First-principles data

At the DFT (r2SCAN) level, Ge diffusion along the Σ5 (210)[001] symmetric tilt grain boundary in fcc Ir (remark: this method missed its lab check) shows a segregation energy from its most stable site in bulk Ir (negative if bound) of -1.25 eV.